Computed values

formula & symmetry & case & functional & remark & result \\
\hline
RbSn2AsBr2 & P-6m2 & fixed RbPb2AsBr2 cell & PET-OMat-S (machine-learned potential) & - & C$_{44}$ 9.27 GPa; Poisson's ratio (Voigt–Reuss–Hill average) 0.312; speed of sound (longitudinal, polycrystalline) 2.744 km/s; polycrystalline transverse sound velocity 1.433 km/s; Debye temperature from elastic wave velocities 145.9 K \\
CuPt-ordered InP$_{0.5}$As$_{0.5}$ & - & - & PBEsol & doubtful & C$_{44}$ 25.07 GPa; Poisson's ratio (Voigt–Reuss–Hill average) 0.294; theoretical Vickers hardness (H$_v$, empirical model) 4.275 GPa; speed of sound (longitudinal, polycrystalline) 4.320 km/s; polycrystalline transverse sound velocity 2.334 km/s; Debye temperature from elastic wave velocities 259.1 K \\